{"compound": "dissociation of adsorbed Si2H6 into adsorbed SiH3SiH2 and H on CH2CHCH2-precovered Ni/Si-terminated NiSi(111) (1.7 CH2CHCH2/nm²)", "system": "1.16 nm² cell", "method": "RPBE//rev-vdW-DF2", "remark": "it binds differently on the clean surface; the clean surface's value is doubtful", "ΔETS relative to the clean surface (gas-phase reference for both) [eV]": 0.12}
{"compound": "rutile TiO2", "space_group": "P42/mnm", "system": "cobalt dopant on a titanium site, charge +1, spin 1, about C1 symmetry, nucleus: O with 3 Ti at 1.87 to 2.01 Å, 2.79 Å from the atom with the most spin", "method": "HSE06", "remark": "this charge is never the stable one", "¹⁷O principal hyperfine coupling constant (smallest in magnitude) [MHz]": -0.22, "¹⁷O HFC principal value Aii (second largest in magnitude) [MHz]": -0.44, "¹⁷O principal hyperfine coupling constant (largest in magnitude) [MHz]": -5.34, "core spin-polarisation contribution to A_iso(¹⁷O) [MHz]": 1.31}